Compound, Case, Method, Remark, Adsorption energy before reaction (negative if bound) [eV], Energy of the separated products relative to the separated reactants [eV], "Reaction energy from separated reactants to adsorbed products, before desorption [eV]", E_des (product) [eV]
"Si(100)-(2×1), with one H on each dimer atom", "reaction Si-H* + SiMe3(NMe2) → Si-SiMe3* + HNMe2 (ligand exchange on a hydrogen-ended surface), 1.18 nm² cell", ωB97M-V//r2SCAN+rVV10 with a CCSD(T) cluster correction, not checked against measurements, -0.51, 0.06, -0.27, 0.33